DFT results

| crystal | space group | system | functional | remark | result |
|---|---|---|---|---|---|
| La₆Cu₃Ni | Amm2 | under uniaxial strain of -0.5% in the [010] direction | AM05 | - | DOS near E_F (about ±0.2 eV) 1.093 states/eV per atom |
| L21 NbCo₂Al | - | +1.5% shear, axes [001] and [110] | PET-OMat-S (machine-learned potential) | - | strain energy E_s 1.005 meV atom⁻¹; τ 1.612 GPa |
| calcium nitride (Ca₃N₂) | P6₃/mmc | - | r2SCAN | - | volume per atom 19.0 Å³/atom |
| orthorhombic cadmium diphosphide | - | biaxial ε_∥ = -1.2%, (001) plane | PBEsol | - | strain energy E_s 2.132 meV atom⁻¹; mean in-plane stress σ_∥ (positive = tensile) -1.258 GPa |
| Ni₃AgN | Pm-3m | - | PBEsol+DMFT | - | max. long-lived d moment (PM state) 0.254 μ_B; highest instantaneous on-site magnetic moment of the d electrons 1.057 μ_B; m*/m_band 1.811 |
| MnSeTe | P3m1 | - | r²SCAN+rVV10 | without LO-TO splitting | ω_max(Γ) 256 cm^-1 |
| TaHfMoRh | P4mm | - | vdW-DF3-opt2 | doubtful | Fermi velocity averaged over the Fermi surface 3.241 10⁵ m/s |
| PrAuSi | P6₃mc | - | PBEsol | - | volume per atom 21.3 Å³/atom |
| YZr₂Cu | P4mm | - | HSE06 | - | lowest optical-branch frequency at the BZ center (negative for an imaginary mode) 86.14 cm^-1 |
| MgLa₂GaN | P4/mmm | - | PBEsol | - | DOS near E_F (about ±0.2 eV) 0.423 states/eV per atom; isotropic shear modulus μ (Hill approximation) 46.58 GPa; Young's modulus E in the Hill approximation 115.8 GPa; single-crystal elastic constant C11 161.6 GPa; single-crystal elastic constant C12 25.36 GPa; single-crystal elastic constant C13 50.03 GPa |
| ZnCdN₁₂ | P1 | - | PBEsol | without LO-TO splitting | ω_max(Γ) 2212 cm^-1 |
| Al₄P₃As | P-4m2 | (001)-plane biaxial strain: +2%, cell clamped out of plane | GFN1-xTB (tight binding) | - | strain energy E_s 7.825 meV atom⁻¹; mean in-plane stress σ_∥ (positive = tensile) 2.701 GPa |
| lutetium(III) selenide (Lu₂Se₃) | C2/c | - | PBEsol | - | lowest optical-branch frequency at the BZ center (negative for an imaginary mode) 54.56 cm^-1 |
| YInSc₂Te₂ | P4mm | biaxial ε_∥ = +1.6%, (001) plane | PET-OMat-S (machine-learned potential) | without LO-TO splitting | ω_max(Γ) 234 cm^-1 |
| Hg₃PbS₃Te | Pmn2₁ | - | PBEsol | - | lowest optical-branch frequency at the BZ center (negative for an imaginary mode) 10.04 cm^-1 |
| ZrWTi2 | Fm-3m | - | r2SCAN | - | volume per atom 17.6 Å³/atom |
| InGaAlAs₃ | C222₁ | - | PBEsol | - | formation enthalpy -0.31 eV/atom |
| RuAl₂ | I4/mmm | under uniaxial strain of -0.75% in the [110] direction | r2SCAN | - | mean transverse normal strain 0.180 % |
| FeO₄ | I-42m | at a pressure of 6 GPa | optB88-vdW | - | volume per atom 10.9 Å³/atom |
| SrZrF6 | Fm-3m | - | TASK | doubtful | harmonic mean of the directional hole effective masses 7.118 mₑ |
| CsK₃Au₂Bi₂ | Pm | - | PBEsol | - | isotropic shear modulus μ (Hill approximation) 6.41 GPa; Young's modulus E in the Hill approximation 16.89 GPa; Hill-averaged Poisson ratio 0.319; longitudinal wave velocity of the polycrystalline aggregate 1.994 km/s; S-wave velocity of the polycrystalline material 1.029 km/s |
| NaSr₂InI₂Br₄ | P1 | at a pressure of 2 GPa | LDA | - | calculated E_gap 2.85 eV |
| ScNbB₂ | Amm2 | - | PBEsol+DMFT | - | calculated E_gap 0.00 eV |
| CuPt₃ | P4/mmm | - | PBEsol | - | calculated E_gap 0.00 eV |
| Sc2TeS | P63/mmc | -2.4% biaxial strain in the (0001) plane | r2SCAN | - | volume per atom 20.4 Å³/atom |
| Ba₄Ag | Pm-3m | - | r²SCAN+D3(BJ)-ATM | - | calculated E_gap 0.00 eV |
| Cr₃Co₄Ge₂ | P-3m1 | - | PBEsol | - | net magnetic moment μ 0.77 Bohr magnetons per atom |
| Ir₄NiSi₂ | R-3m | (0001)-plane biaxial strain: +4.5%, cell clamped out of plane | LAK | - | DOS near E_F (about ±0.2 eV) 0.620 states/eV per atom |
| VSiGe | P3₂12 | - | PET-OMat-S (machine-learned potential) | - | lowest optical-branch frequency at the BZ center (negative for an imaginary mode) 135.2 cm^-1 |
| Ta4AlGe | I422 | - | LDA | - | formation enthalpy -0.27 eV/atom |
| TiZr₂ | P6/mmm | - | r²SCAN+D3(BJ)-ATM | - | calculated E_gap 0.00 eV |
| NbVB₄ | Pmmm | SL with (m, n) = (1, 1) | PET-OMAD-S (machine-learned potential) | - | formation enthalpy -0.76 eV/atom |